Computed values

PBEsol+DMFT run on Ni₅AlAs (space group P4/mmm, tetragonal) finished: largest lasting moment of a d shell in the paramagnet = 0.044 μB, largest instantaneous moment of a d shell = 0.990 μB
r2SCAN+rVV10 run on Ti₂Ni(001) (space group I4/mmm, tetragonal), 14.4 Å thick film finished: density of states within about 0.2 eV of the Fermi level = 0.914 states/eV per atom, spin polarisation near the Fermi level = 19.60 %, largest spin moment on one atom = 1.234 μB
DFT (PBEsol) run on Zr₂Fe₂In (space group P4/mbm, tetragonal), point defect Hf_Zr, site fraction 1/12 finished: lattice constant a = 7.087 Å, lattice constant c = 3.375 Å, mean distance from the doped site to its 6 nearest neighbours = 2.689 Å, change in volume per atom = -0.176 %
hybrid DFT (HSE06) run on YPdGa₂ (space group Cmcm, orthorhombic), point defect Sn_Ga, site fraction 1/16 finished: substitution energy = 0.1 eV
revTPSS run on Pb₄Sn₃S₇ (space group Cm, monoclinic), neutral point defect Sn_Pb (site 3 of 4), 42 atoms per supercell, pure elements as reference (remark: doubtful: it includes the strain energy of another functional's geometry) finished: formation energy = 0.2 eV
DFT (r2SCAN) run on Sr₂IrGa₂ (space group C2/m, monoclinic), neutral point defect Gaᵢ, 30 atoms per supercell, pure elements as reference finished: formation energy = 0.7 eV
hybrid DFT (HSE06) run on Ca₂AlF₈, film with its surfaces parallel to the (100) planes, approximately 13 Å thick, indexed in the unit cell of the ordered structure finished: work function = 8.7 eV
r2SCAN+rVV10 run on Sn₂Si₃C₂Ge₃ (space group C2, monoclinic), point defect Pb_Sn, site fraction 1/6 (remark: doubtful: it includes the strain energy of another functional's geometry) finished: substitution energy = 0.8 eV
SevenNet-0 (machine-learned potential) run on Sc₂ZrPd (space group P4/mmm, tetragonal) (remark: doubtful: it relaxed to a cell whose proportions differ from the given one's by over 8%) finished: bulk modulus = 72 GPa
hybrid DFT (HSE06) run on MgTiIrRh (space group F-43m, cubic), point defect Fe_Rh, site fraction 1/8 (remark: doubtful) finished: density of states within about 0.4 eV of the Fermi level = 0.205 states/eV per atom
DFT (PBEsol) run on In6SeS (space group P2/m) finished: density of states within about 0.4 eV of the Fermi level = 0.377 states/eV per atom, energy of mixing from In3Se and In3S in the R-3m structure = 4.003 meV/atom
DFT (r2SCAN) run on Ba₂SrInO (space group P4/mmm, tetragonal) finished: lattice constant a = 5.571 Å, lattice constant c = 5.106 Å
r2SCAN+rVV10+SOC run on PbSn2Te3 (space group Immm), (100) surface, 4.5 Å film (remark: doubtful: it includes the strain energy of another functional's geometry) finished: surface energy = 0.3 J/m2
PBEsol+DMFT run on Zr2Ta2MoC5 (space group Cm), B substituting for C (next to 6 Ta), 1 in 15 finished: largest lasting moment of a d shell in the paramagnet = 0.121 μB, largest instantaneous moment of a d shell = 1.746 μB
DFT (r2SCAN) run on Fe2Pt2Ni3 (space group C2/m), (100) surface, 8.1 Å film finished: density of states within about 0.2 eV of the Fermi level = 0.812 states/eV per atom, spin polarisation near the Fermi level = -63.60 %, largest spin moment on one atom = 3.286 μB
SG4 run on InAl₂NP₂(100) (space group Imm2, orthorhombic), 9.4 Å thick film finished: ionization potential = 5.4 eV
r2SCAN0 run on Li₆Sn₂SiF₁₈ (space group P3, trigonal) (remark: doubtful: it includes the strain energy of another functional's geometry) finished: energy of mixing from Li2SnF6 and Li2SiF6 in the P321 structure = 6.350 meV/atom
DFT (PBEsol) run on Nb₄GaC₃ (space group P6₃/mmc, hexagonal) finished: elastic constant C33 = 360.6 GPa, elastic constant C44 = 171.5 GPa, Poisson's ratio (Hill average) = 0.233
hybrid DFT (HSE06) run on Li2TlBiCl6 (space group R-3), neutral Cl vacancy, 30-atom cell finished: mean outward shift of the defect site's first shell of neighbours = 0.112 Å, largest shift of a host atom = 0.400 Å
hybrid DFT (HSE06) run on La2InGa (space group P4/mmm) finished: density of states within about 0.4 eV of the Fermi level = 0.418 states/eV per atom
HSE06+D3(BJ) run on NbSn2S5Se (space group P1), In substituting for Sn (next to 6 S), 1 in 8 finished: density of states within about 0.4 eV of the Fermi level = 0.144 states/eV per atom
PET-MAD-S 1.6 (machine-learned potential) run on Mg₃RhAg₂(101) (space group P4/mmm, tetragonal), 9.1 Å thick film finished: surface energy = 1.4 J/m2
hybrid DFT (HSE06) run on Cd₂SnSiP₄(100) (space group I-4, tetragonal), 8.6 Å thick film finished: mean distance to the nearest neighbour = 2.362 Å, distance between the film's outermost nuclei = 8.550 Å, shortest distance between two atoms = 2.238 Å
r2SCAN+D3(BJ) run on In₅Ga₃Te₄Se₄ (space group P3m1, trigonal), point defect P_Se (site 2 of 4), site fraction 1/12 finished: lattice constant a = 4.072 Å, lattice constant c = 33.90 Å, mean distance from the doped site to its 3 nearest neighbours = 2.401 Å, change in volume per atom = -0.839 %